Computed values

At the r²SCAN level, BaAu2Cd3(51-2) surface (C2/m, No. 12) shows a surface energy per unit area of 0.6 J/m^2. At the r²SCAN level, YWC2 (Pnma, No. 62) shows a total magnetic moment per atom of 0.0 Bohr magnetons per atom. According to r²SCAN+rVV10, Cs3O(10-11) surface (P63/mcm, No. 193) has a surface energy per unit area of 0.1 J/m^2. According to r²SCAN+rVV10, ordered Mg0.4Cd0.2Zn0.4Se (Imm2, No. 44) has a formation enthalpy of -1.0 eV/atom. According to r²SCAN+rVV10, ordered In0.5Al0.5N (Pmc21, No. 26) has a theoretical Kane energy at the minimum direct band gap of 2.62 eV. According to r²SCAN with independent particles and HSE06's gap, where absorption reaches 1 per μm, In2Se5 (C2/m, No. 12) (remark: by direct transitions alone, 0.40 eV above the indirect gap) has an absorption onset (α = 1 μm⁻¹) of 1.83 eV. At the r²SCAN level, Sc3MoB7 (Cmcm, No. 63) shows a total magnetic moment per atom of 0.0 Bohr magnetons per atom. At the r²SCAN level, hexagonal Laves phase VBe2 shows a formation enthalpy of -0.2 eV/atom. According to r²SCAN, from the Fermi surface, Zr3SiN (Cmcm) has a mean free-carrier plasma frequency ωpl of 3.24 eV. According to r²SCAN, TiNbB (Cmcm) has a volume per atom of 13 Å3/atom. At the Meep, on r²SCAN level, V4FeGa (C2/m, No. 12) shows an extinction ratio of the wire-grid polariser at a wavelength of 248 nm of 25.4 dB and a pass-axis transmittance of the wire grid at 248 nm of 52 %. At the r²SCAN+rVV10 level, GdSbTe3 (R3m, No. 160) shows a phonon mean free path at 50% cumulative lattice thermal conductivity at 300 K (BTE, r2SCAN) of 29.9 nm and a proportion of heat-carrying phonon scattering due to four-phonon interactions in an r2SCAN BTE calculation at 300 K of 7.0 %.